DFT results

## FeOCl-type ZrNI, temperature: 900, bands: hse06, carriers: electrons, doping: 18
AMSET without the carriers' screening of phonons (r2SCAN's bands fitted to HSE06's, without spin-orbit coupling) results
S (AMSET, n-type, 10¹⁸ cm⁻³, 900 K): -553 uV/K
n-type PF_max at 900 K calculated with AMSET: 4.3 μW/(cm K²)
peak n-type thermoelectric power factor S²σ at 900 K along the most favorable axis, from AMSET: 7.0 μW/(cm K²)
n-type power factor anisotropy at 900 K (AMSET, best-axis peak over worst-axis value at the same doping): 1000
peak n-type ZT at 900 K with an assumed lattice thermal conductivity: 0.33